Simulation summary

crystal, symmetry, system, theory, remark, result
wurtzite GaN, P63mc, "interstitial Mo, net spin 3 μB at charge +3 and 2 μB at charge +2", HISS, -, configuration coordinate displacement ΔQ for the +3/+2 transition 2.39 amu^½ Å; maximum atomic displacement between charge states +3 and +2 0.23 Å
gas-phase ion-pair formation e⁻ + 4-ClC6H4NH2 → C6H6N⁺ (SMILES Nc1cc[c]cc1) + Cl⁻ + e⁻, -, parent molecule: 4-chloroaniline, B2GP-PLYP-D3(BJ)//ωB97X-D3(BJ), not checked against measurements, 0 K thermochemical limit for the reaction 8.32 eV